Calculated properties

ZnAu2Pt [#123]; r2SCAN; cell volume per atom 15.9 Å³ per atom
Ge3TeSe2 [#36]; r2SCAN+rVV10; n(Ge 4s) per atom summed over filled states 1.8; centroid of the occupied Ge 4s PDOS (E_VBM = 0) -7.17 eV; n(Ge 4p) per atom summed over filled states 2.1; n(Te 5s) per atom summed over filled states 1.8; centroid of the occupied Te 5s PDOS (E_VBM = 0) -11.23 eV; n(Te 5p) per atom summed over filled states 4.1
GaInCs2Br6 [#225]; r2SCAN+rVV10; shortest In–Br distance 2.69 Å; shortest Ga–Br distance 2.89 Å; shortest Cs–Br distance 3.95 Å
OsGd2NaO6 [#14], 189Os Mössbauer spectrum; r2SCAN; δ(Os) relative to the ¹⁸⁹Ir source -0.18 mm/s